Computed values

## NiCaGe₂ (Cmcm)
r2SCAN meta-GGA results
shear elastic modulus: 42.4 GPa
Young's modulus (Y): 109 GPa
Poisson's coefficient ν: 0.29
mass density: 5.56 g/cc
hydrostatic bulk modulus: 83.3 GPa
universal anisotropy index A^U: 0.31

## Cu₂AgSbTe₄ (I-42m)
r2SCAN+rVV10 results
shear elastic modulus: 17.8 GPa
Young's modulus (Y): 47.9 GPa
Poisson's coefficient ν: 0.35
mass density: 6.20 g/cc
hydrostatic bulk modulus: 53.0 GPa
universal anisotropy index A^U: 0.86

## AlGa₂MgCa (I-4m2)
r2SCAN meta-GGA results
shear elastic modulus: 46.2 GPa
Young's modulus (Y): 110 GPa
Poisson's coefficient ν: 0.19
mass density: 3.67 g/cc
hydrostatic bulk modulus: 58.2 GPa
universal anisotropy index A^U: 0.08

## Au₂P₂S₆ (C2/m)
r2SCAN+rVV10 results
shear elastic modulus: 14.2 GPa
Young's modulus (Y): 36.4 GPa
Poisson's coefficient ν: 0.28
mass density: 4.97 g/cc
hydrostatic bulk modulus: 22.4 GPa
universal anisotropy index A^U: 3.4

## NiDyB₄ (I4/mmm)
r2SCAN meta-GGA results
shear elastic modulus: 150 GPa
Young's modulus (Y): 359 GPa
Poisson's coefficient ν: 0.20
mass density: 7.35 g/cc
hydrostatic bulk modulus: 199 GPa
universal anisotropy index A^U: 0.18

## Ga₂Ni₃Ca (P6/mmm)
r2SCAN meta-GGA results
shear elastic modulus: 68.6 GPa
Young's modulus (Y): 173 GPa
Poisson's coefficient ν: 0.26
mass density: 6.65 g/cc
hydrostatic bulk modulus: 118 GPa
universal anisotropy index A^U: 0.10

## Cu2MnSnTe4 (I-42m)
r2SCAN+rVV10 results
shear elastic modulus: 19.3 GPa
Young's modulus (Y): 51.5 GPa
Poisson's coefficient ν: 0.33
mass density: 5.83 g/cc
hydrostatic bulk modulus: 51.1 GPa
universal anisotropy index A^U: 0.75

## AlCoSi (F-43m)
r2SCAN meta-GGA results
shear elastic modulus: 61.5 GPa
Young's modulus (Y): 163 GPa
Poisson's coefficient ν: 0.33
mass density: 4.67 g/cc
hydrostatic bulk modulus: 160 GPa
universal anisotropy index A^U: 0.03